NbMo2Se6 (Cm) was studied in DFT (r2SCAN), where its density of states within about 0.4 eV of the Fermi energy equals 0.379 states/eV per atom. Within hybrid DFT (HSE06), neutral Sb on the Y site (SbY) in YNi₄Sb₂ (No. 136) (simulation box of 28 atoms) is found to have a density of states within about 0.4 eV of the Fermi energy of 0.499 states/eV per atom. In5S8 (I-4m2) was studied in DFT (PBEsol), where its density of states within about 0.4 eV of the Fermi energy equals 0.698 states/eV per atom. A neutral Bi vacancy (VBi) in Ba₂Bi (No. 139) (simulation box of 30 atoms) was studied in r2SCAN+SOC, where its density of states within about 0.4 eV of the Fermi energy equals 0.738 states/eV per atom. H substituting for N in Ti2InN (P63/mmc) (1 in 8) was studied in SG4, where its density of states within about 0.4 eV of the Fermi energy equals 0.579 states/eV per atom. Within r2SCAN+rVV10, an In-for-Si substitution (InSi) in LaCu₂GeSi (No. 107) (1-in-5 replacement) is found to have a density of states within about 0.4 eV of the Fermi energy of 0.303 states/eV per atom. MgGa₁₂ (No. 204) was studied in DFT (r2SCAN), where its density of states within about 0.4 eV of the Fermi energy equals 0.362 states/eV per atom. Within DFT (r2SCAN), a neutral V vacancy in V2MoFe (P4/mmm) (32-atom cell) is found to have a density of states within about 0.4 eV of the Fermi energy of 0.687 states/eV per atom. Nb₄W₂SiGe₃ (No. 38) was studied in revTPSS, where its density of states within about 0.4 eV of the Fermi energy equals 0.612 states/eV per atom. Within DFT (PBEsol), neutral C at an interstitial site (Cᵢ) in Mg₃Y₃IrAgCu (No. 143) (simulation box of 27 atoms) is found to have a density of states within about 0.4 eV of the Fermi energy of 0.678 states/eV per atom. Within hybrid DFT (HSE06), neutral H at an interstitial site (Hᵢ) in GaGeSb (No. 166) (simulation box of 24 atoms) is found to have a density of states within about 0.4 eV of the Fermi energy of 0.152 states/eV per atom. TaNb₂N₃ (No. 44) was studied in HISS, where its density of states within about 0.4 eV of the Fermi energy equals 0.028 states/eV per atom.